Computed values

Si-terminated IrSi(011) slab (axes b < a < c) carrying adsorbed SiH2Cl2; r2SCAN+rVV10//rev-vdW-DF2 (remark: the same calculation in rev-vdW-DF2 missed its lab check on binding energies; some starts fell apart, so it may be short-lived); Gibbs free energy change on adsorption (harmonic) at 200 °C and 10 Pa 0.66 eV; Gibbs free energy change on adsorption (harmonic) at 300 °C and 10 Pa 0.89 eV; Gibbs free energy change on adsorption (harmonic) at 400 °C and 10 Pa 1.12 eV
wurtzite AlN with Zn on 8.33% of the cation sites and Ti on 8.33% of the cation sites, (0001) film at 0% biaxial strain, one quasi-random Al40Zn4Ti4N48 cell; DFT (PBEsol) (remark: the same calculation in r2SCAN+rVV10 missed its lab check); electromechanical coupling coefficient k_t² 9.2 %
hydrogen-terminated silicon (100)-(2×1) with singly capped dimer atoms and 5.1 × 10¹⁴ cm⁻² of fluorine in place of hydrogen, recoil ejection of F from the surface, kick along the outward normal to the F atom, which has 1 F-Si bond to the surface and is outermost, 1.18 nm² cell at 0 K, one trajectory after a recoil of 6.846 eV; r2SCAN molecular dynamics; outward z-displacement of F at time 6.76 fs 0.53 Å; outward z-displacement of F at time 14.92 fs 1.06 Å; outward z-displacement of F at time 23.92 fs 1.52 Å; outward z-displacement of F at time 35.92 fs 2.00 Å; outward z-displacement of F at time 52.42 fs 2.53 Å
α-quartz SiO2 in P3221, N on O's site next to S on O's site, charge -1; r2SCAN meta-GGA (remark: such values missed their lab check); initial-state O 1s core-level binding-energy shift relative to the perfect crystal (single atom 2.3 Å from the defect center, lower value of the 2 inequivalent sites at that distance) -1.27 eV; initial-state chemical shift of the oxygen 1s binding energy, referenced to the perfect lattice, for the atom with the higher value of 2 distinct kinds lying 2.3 Å from the centre of the defect -1.17 eV; initial-state ΔBE(O 1s) vs. defect-free crystal (single atom at r = 2.8 Å from defect center) -0.82 eV; initial-state ΔBE(O 1s) vs. defect-free crystal (single atom at r = 3.2 Å from defect center) -0.77 eV; initial-state ΔBE(O 1s) vs. defect-free crystal (single atom at r = 3.4 Å from defect center) -1.25 eV; initial-state O 1s core-level binding-energy shift relative to the perfect crystal (single atom 3.8 Å from the defect center, lower value of the 2 inequivalent sites at that distance) -0.84 eV
an O vacancy with added 2 F near the interface of amorphous SiO2 on amorphous InGaZnO4, 5.6 Å into the amorphous SiO2 from interface 1; HSE06 hybrid DFT (remark: one site in one model; this method missed its lab check); defect level (+1/0) above E_V of a-InGaZnO4 1.44 eV
ScOs3B4 in Cmcm, r2SCAN structure, axes a < c < b; LAK + Boltzmann transport with a constant relaxation time (remark: the same calculation in r2SCAN missed its lab check on Hall coefficients for a constant mean free path; the mean Hall coefficient's sign depends on the scattering that is assumed; so anisotropic that a polycrystal's value can lie far from the mean; numerically unsure, as it hardly conducts in one direction); ordinary R_H (B ∥ a, B → 0, 295 K) 3.68 ×10⁻¹⁰ m³/C; ordinary Hall coefficient R_0 at 295 K in a weak field parallel to b (negative for electron-like carriers) -1.86 ×10⁻¹⁰ m³/C; 295 K low-field ordinary Hall coefficient (B along c, electrons negative, holes positive) -10.9 ×10⁻¹⁰ m³/C; directional mean of the ordinary Hall coefficient for ω_cτ ≪ 1 at 295 K (R_H < 0 for electrons) -3.03 ×10⁻¹⁰ m³/C
reaction Ir(CH2CHCH2)3(g) + 21/2 H2(g) → Ir(s) + 9 CH4(g); RPBE//rev-vdW-DF2 (remark: this method missed its lab check, putting depositions too far uphill); reaction energy (electronic) -11.75 eV; Δ_rG at 200 °C, p_i = 1 bar for every gas -9.30 eV; Δ_rG at 300 °C, p_i = 1 bar for every gas -9.10 eV; Δ_rG at 400 °C, p_i = 1 bar for every gas -8.86 eV
Ru (0001), bare, reaction SiMe2(C2H4CF3)(NMe2) → SiMe2(C2H4CF3)* + NMe2* (SiMe2(C2H4CF3)(NMe2) = (dimethylamino)dimethyl(3,3,3-trifluoropropyl)silane), 1.01 nm² cell, gas at 10 Pa; transition-state theory on r2SCAN+rVV10 (remark: this method missed its lab check on sticking probabilities; crowded by its periodic images; with estimated vibrations); lg(A/s⁻¹) for the forward reaction of the adsorbed reactant, T = 250 °C 12.3; base-10 logarithm of the unimolecular rate constant from the adsorbed state in s⁻¹ at 250 °C 2.7
Ag in Fm-3m, S on Ag's site; RPBE + defect scattering theory; residual resistivity per atomic percent in the dilute limit 9.15 μΩ cm per at.%
amorphous In-Ga-Zn oxide (In:Ga:Zn = 5:1:6), Zn atom (neighbours O at 1.93, 1.96, 1.97 and 2.01 Å; nearest metal Zn at 2.73 Å), defect-free, quenched sample 1; HSE06 ΔSCF on r2SCAN geometries (remark: not checked against measurements; a learned potential made the glass); ΔE_B(Zn 2p) with respect to the pristine-film Zn average -0.14 eV
amorphous multicomponent oxide with In, Ga and Zn cations in a mole ratio of 1:4:1, O atom (bonded to 1 In and 2 Ga; 3.91 Å from the defect) at interstitial H (charge -1; as a hydroxyl; nearest metals Ga at 2.4 Å, Zn at 2.6 Å, In at 2.8 Å, In at 2.9 Å and Ga at 3.2 Å); r2SCAN meta-GGA (remark: such values missed their lab check; a learned potential made the glass; metals trap two of the electrons, and in HSE06 such forms are almost never as stable as charge +1; the sign means little, as η is near 1); ¹⁷O quadrupolar coupling constant C_Q 3.73 MHz; asymmetry η_Q of the quadrupole coupling tensor 0.94
Pca2₁ Hf0.5Zr0.5O2 with 6.25% Al on cation sites, compensated by vacancies on 1.56% of O sites, (111) film at +1% biaxial strain, one quasi-random Hf15Zr15Al2O63 cell, single domain, axis 1 the long one and 3 along the polarization as counted from fluorite; DFT-LDA (remark: not checked against measurements); elastic constant C11 331 GPa; elastic constant C22 386 GPa; elastic constant C33 391 GPa; elastic constant C23 133 GPa; elastic constant C13 105 GPa; elastic constant C12 134 GPa
amorphous InZnO_x (In/Zn = 1/3), Zn atom (bonded to 4 O; 3.95 Å from the defect) at an O vacancy (charge 0; the missing O was bonded to 1 In and 3 Zn; nearest metals Zn at 1.7 Å, Zn at 1.9 Å, In at 2.2 Å, Zn at 2.4 Å and Zn at 3.1 Å); r2SCAN meta-GGA (remark: not checked against measurements; a learned potential made the glass; it may ionize in a larger cell; with the core hole its sign may differ); Zn 1s binding energy shift in the initial-state approximation, relative to the Zn mean in the pristine film -0.17 eV; Zn 1s binding energy shift in the initial-state approximation, relative to the same atom without the defect 0.00 eV
the reaction AlH3Cl* → AlH2Cl* + H* on Al-terminated Al3Ti(110); rev-vdW-DF2 (remark: the saddle is mainly another motion than the bond's breaking); transition-state Al–H bond length for the bond being broken 2.31 Å; rigid-slab imaginary frequency at the first-order saddle point, given as a positive number 72 cm⁻¹; total net Bader charge of the adsorbed species in the TS geometry -1.86 e; zero-point energy correction to the forward activation energy -0.05 eV
bare (111)-oriented copper surface, N atom (bonded to 3 H, and to Cu of the surface) of intact adsorbed NH3, coverage 1.14 per nm²; PBEsol ΔSCF on r2SCAN+rVV10 geometries; N 1s XPS peak position on a Fermi-referenced binding-energy scale calibrated with one measured line 399.94 eV
a-InGaZnO4 (cooling rate 3 K/ps), Ga atom (bonded to 4 O at 1.79 to 1.92 Å), defect-free, quenched sample 5; HSE06 on r2SCAN geometries (remark: such values missed their lab check; a learned potential made the glass; the sign means little, as η is near 1); ⁷¹Ga quadrupolar coupling constant C_Q -26.7 MHz